DFT results

r2SCAN meta-GGA gives Y2CSe (space group P63/mmc) a bulk elastic modulus of 104 GPa.